Calculated properties

| compound | symmetry | method | result |
|---|---|---|---|
| hexagonal Y3PdIn3Ge2 | P-62m | r²SCAN | V_zz(In) -11.0 ×10²¹ V/m²; indium electric field gradient (EFG) asymmetry parameter 0.02; In quadrupolar coupling constant C_Q (absolute value) 206 MHz; maximum indium nuclear quadrupole resonance (NQR) frequency 34.3 MHz; V_zz(Ge) -10.7 ×10²¹ V/m²; germanium electric field gradient (EFG) asymmetry parameter 0.00 |
| Pb2Mo(PO4)(P2O7) | P21/c | r²SCAN+U | V_zz(Mo) 5.97 ×10²¹ V/m²; molybdenum electric field gradient (EFG) asymmetry parameter 0.04; Mo quadrupolar coupling constant C_Q (absolute value) 3.17 MHz; maximum molybdenum nuclear quadrupole resonance (NQR) frequency 0.952 MHz |
| trigonal InGaHfCl6 | P312 | r²SCAN+rVV10 | V_zz(Cl) 5.87 ×10²¹ V/m²; chlorine electric field gradient (EFG) asymmetry parameter 0.82; Cl quadrupolar coupling constant C_Q (absolute value) 11.6 MHz; maximum chlorine nuclear quadrupole resonance (NQR) frequency 6.42 MHz |
| cubic Cu3ZnNi4O12 | Im-3 | r²SCAN+U | V_zz(Cu) -11.8 ×10²¹ V/m²; copper electric field gradient (EFG) asymmetry parameter 0.24; Cu quadrupolar coupling constant C_Q (absolute value) 62.7 MHz; maximum copper nuclear quadrupole resonance (NQR) frequency 31.6 MHz; V_zz(Zn) 0.00 ×10²¹ V/m²; V_zz(Ni) -1.70 ×10²¹ V/m² |
| tetragonal Sc2PtZn | P4/mmm | r²SCAN | V_zz(Sc) 0.01 ×10²¹ V/m²; V_zz(Zn) 1.96 ×10²¹ V/m²; zinc electric field gradient (EFG) asymmetry parameter 0.00; Zn quadrupolar coupling constant C_Q (absolute value) 5.79 MHz; maximum zinc nuclear quadrupole resonance (NQR) frequency 1.74 MHz |
| monoclinic Sc6CuAl3 | P21/m | r²SCAN | V_zz(Cu) -1.88 ×10²¹ V/m²; copper electric field gradient (EFG) asymmetry parameter 0.17; Cu quadrupolar coupling constant C_Q (absolute value) 9.98 MHz; maximum copper nuclear quadrupole resonance (NQR) frequency 5.01 MHz |
| hexagonal Ta4GeC2S | P-6m2 | r²SCAN | V_zz(S) 3.81 ×10²¹ V/m²; sulfur electric field gradient (EFG) asymmetry parameter 0.00; S quadrupolar coupling constant C_Q (absolute value) 6.40 MHz; maximum sulfur nuclear quadrupole resonance (NQR) frequency 3.20 MHz |
| tetragonal AgScTe2 | P-421m | r²SCAN+rVV10 | V_zz(Te) -7.83 ×10²¹ V/m²; tellurium electric field gradient (EFG) asymmetry parameter 0.69 |
| orthorhombic ThSn2 | Cmcm | r²SCAN | V_zz(Th) -6.35 ×10²¹ V/m²; thorium electric field gradient (EFG) asymmetry parameter 0.33; Th quadrupolar coupling constant C_Q (absolute value) 477 MHz; maximum thorium nuclear quadrupole resonance (NQR) frequency 140 MHz |
| orthorhombic Mg3ZnSn3 | Cmmm | r²SCAN | V_zz(Zn) 0.99 ×10²¹ V/m²; zinc electric field gradient (EFG) asymmetry parameter 0.55; Zn quadrupolar coupling constant C_Q (absolute value) 2.91 MHz; maximum zinc nuclear quadrupole resonance (NQR) frequency 0.828 MHz |
| monoclinic K2GaPuBr6 | P21/c | r²SCAN+U | V_zz(K) -0.76 ×10²¹ V/m²; potassium electric field gradient (EFG) asymmetry parameter 0.86; K quadrupolar coupling constant C_Q (absolute value) 1.11 MHz; maximum potassium nuclear quadrupole resonance (NQR) frequency 0.623 MHz; V_zz(Ga) -0.41 ×10²¹ V/m²; gallium electric field gradient (EFG) asymmetry parameter 0.81 |
| monoclinic VW4Al | C2/m | r²SCAN | V_zz(V) 3.97 ×10²¹ V/m²; vanadium electric field gradient (EFG) asymmetry parameter 0.40; V quadrupolar coupling constant C_Q (absolute value) 4.99 MHz; maximum vanadium nuclear quadrupole resonance (NQR) frequency 1.05 MHz; V_zz(Al) 0.10 ×10²¹ V/m²; aluminum electric field gradient (EFG) asymmetry parameter 0.69 |